r²SCAN run on LuY7O12 in I212121, at 600 K finished: lattice thermal conductivity (a) = 5.1 W/(m K), lattice thermal conductivity (b) = 5.1 W/(m K), lattice thermal conductivity (c) = 5.0 W/(m K)
r²SCAN run on Ni2GeSi in #31 finished: electron phonon coupling lambda = 0.24, three lowest branches share of lambda = 28 %, superconducting temperature = 0.00 K, superconducting temperature anisotropic = 0.00 K, Sommerfeld coefficient with phonon enhancement = 3.1 mJ/(K² mol of formula units), states of both spins at Fermi level = 0.26 per eV per atom
r²SCAN run on MgBe2Se3 in #9, at a temperature of 600 K finished: frequency below which heat is carried in 100 nm grains (50%) = 75 cm-1, frequency below which heat is carried in 100 nm grains (90%) = 157 cm-1
r²SCAN+rVV10 run on Mn2VSe6 in #12 finished: mean on site force constant (Mn) = 163 N/m, mean on site force constant (V) = 96 N/m, mean on site force constant (Se) = 109 N/m
r²SCAN run on Sc2GeTe4 in #12 finished: band gap's slope at 300 K = 0.00 meV/K, band gap's zero point shift = -29 meV, band gap's shift at 300 K = -23 meV, band gap's change from 0 to 300 K = 6 meV, mean electronic permittivity = 15.20
r²SCAN run on TaCo3 in #166 finished: mean phonon frequency (Ta) = 123 cm-1, mean phonon frequency (Co) = 215 cm-1
r²SCAN run on Ba2SrSi6O12N2 in #147 finished: rms displacement at 298 K (O, c) = 0.085 Å, rms displacement at 298 K (O, perpendicular to c) = 0.093 Å, rms displacement at 298 K (N, c) = 0.105 Å, rms displacement at 298 K (N, perpendicular to c) = 0.065 Å
r²SCAN run on northupite (Na3Mg(CO3)2Cl) finished: rms displacement along one axis at 298 K (Na) = 0.122 Å, rms displacement along one axis at 298 K (Mg) = 0.086 Å, rms displacement along one axis at 298 K (C) = 0.082 Å, rms displacement along one axis at 298 K (O) = 0.104 Å, rms displacement along one axis at 298 K (Cl) = 0.144 Å
r²SCAN and HSE06 run on Ca2RhF8 in #12 finished: static permittivity = 6.4
r²SCAN + SOC run on SrPdPt2O6 in #65 (remark: The undoped crystal's own electrons and holes change the coefficient by 10 μV/K or more up to 10¹⁸ per cm³ at 300 K, up to 10²⁰ at 600 K and up to 10²⁰ at 900 K, and the second set's often at heavier doping and lower temperature too. Those values hang on the gap, and on giving electrons and holes the same relaxation time. r2SCAN usually makes a gap too narrow. HSE06 gives these bands a gap of 1.67 eV) finished: undoped Seebeck coefficient (a, 300 K) = 177 μV/K, undoped Seebeck coefficient (a, 600 K) = 132 μV/K, undoped Seebeck coefficient (a, 900 K) = 144 μV/K, undoped Seebeck coefficient (b, 300 K) = -395 μV/K, undoped Seebeck coefficient (b, 600 K) = -259 μV/K, undoped Seebeck coefficient (b, 900 K) = -224 μV/K
r²SCAN+rVV10 run on potassium thiobenzoate in #15 finished: highest phonon frequency = 3190 cm-1, mean phonon frequency = 998 cm-1, Debye temperature of the mean phonon frequency = 1915 K, widest phonon gap = 1514 cm-1, zero point energy = 185.7 meV/atom, isochoric specific heat at 298 K = 0.912 J/(g K)
r²SCAN+rVV10 run on uranium oxytribromide in #136 finished: net moment = 0.00 μB/atom